formula, case, theory, remark, result
the reaction SiHBr3* → SiBr3* + H* on Mo(321), -, RPBE//rev-vdW-DF2, "it probably has a faster way to split; only an estimate, as no saddle converged; a reactant or product has no intact minimum", energy of the transition state relative to the gas-phase reactant -0.01 eV
"SiCl3N(CH3)2* -> SiCl2N(CH3)2* + Cl* on RhSi(011) with the MnP structure, Si-terminated, in the b < a < c setting", -, RPBE//rev-vdW-DF2, -, energy of the transition state relative to the gas-phase reactant 0.99 eV
reaction Ru(Me-amd)2(CO)2* → Ru(CH3NC(CH3)NCH2)(Me-amd)(CO)2* + H* on Ru(0001) precovered with 10.1 H per nm², "1.59 nm² cell, Me-amd: N,N'-dimethylacetamidinate", optB88-vdW//rev-vdW-DF2, the same calculation in rev-vdW-DF2 missed its lab check on clean surfaces' barriers; the search may have missed a lower arrangement of the layer; any barrier to entering the layer is left out, energy of the transition state relative to the gas-phase reactant -1.99 eV
reaction Cu(hfac)(vtms)* → Cu(CF3C(O)CC(CF3)O)(vtms)* + H* on Al-terminated θ-CuAl2(001) precovered with 5.5 CH3 per nm², "1.83 nm² cell, hfac: hexafluoroacetylacetonate, vtms: vinyltrimethylsilane, SiC5H12", r²SCAN+rVV10//rev-vdW-DF2, "the same calculation in rev-vdW-DF2 missed its lab check on clean surfaces' barriers; the surface itself rearranges; the layer rearranges into a higher form than its reference, and a lower one may exist", "energy of the transition state relative to the gas-phase reactant -0.57 eV; energy of the transition state less that on the clean surface, both relative to the gas 1.28 eV"
reaction SiF3CH3* → CH3* + SiF3* on Ru/Si-terminated CsCl-type RuSi(110), -, RPBE//rev-vdW-DF2, DFT didn't follow the whole path, energy of the transition state relative to the gas-phase reactant 1.88 eV
reaction Rh(acac)3* → Rh(acac)2* + acac* on Rh(111) precovered with 3.8 NH per nm², "1.57 nm² cell, acac: acetylacetonate", optB88-vdW//rev-vdW-DF2, "the same calculation in rev-vdW-DF2 missed its lab check on clean surfaces' barriers; any barrier to entering the layer is left out; only an estimate, as no saddle converged", energy of the transition state relative to the gas-phase reactant -0.31 eV
splitting of adsorbed cyclo[CH(SiI3)CHCHCHCH] into adsorbed Cp and adsorbed SiI3 on the Si-terminated (10-12) facet of NbSi2, -, RPBE//rev-vdW-DF2, -, energy of the transition state relative to the gas-phase reactant 0.98 eV
dissociation of adsorbed NH3 into adsorbed NH2 and H on the Ir(111) surface precovered with 1.2 MeCp ligands per nm², 1.61 nm² surface supercell, RPBE//rev-vdW-DF2, any barrier to entering the layer is left out, energy of the transition state relative to the gas-phase reactant 0.79 eV